Simulation summary

[r²SCAN] NaBaCdSb (P-43m): volume = 33.4 Å³/atom
[rev-vdW-DF2] VTiNbS6 (No. 8): magnetic moment = 0.19 μB/atom
[PBE0] MgBe4SSe4 (No. 160), +3% biaxial strain parallel to (10-10): calculated band gap = 3.53 eV
[LDA] C10H8N6 (No. 4): electron effective mass = 3.20 m_e